Calculated properties

Q: What does PBEsol, with HSE06's band energies give for AlAuZn₂Se₄ in #121 (carriers: electrons)?
A: The acoustic phonon contribution to electron resistivity (to the nearest 5%) is 5 % and the DOS effective mass m*_d of electrons with HSE06 band energies is 0.13 m_0.

Q: What does DFT-r2SCAN give for Hg₄K in #139 (spin-paired calculation)?
A: The theoretical density is 9.08 g/cc, the atomization energy per atom is 0.74 eV/atom and the density of states at the Fermi level is 0.419 per eV per atom.

Q: What does DFT-r2SCAN give for VGdO₄ in #141?
A: The r2SCAN BTE mean free path Λ_50 at 50% thermal conductivity accumulation at room temperature is 38.3 nm and the four-phonon contribution to the total scattering rate of heat-carrying phonons at room temperature (BTE, r2SCAN) is 6.4 %.

Task: estimate the DFT-r2SCAN result for a (101) slab of MnReGd₂B₄ in #11.
Answer: workfunction 2.8 eV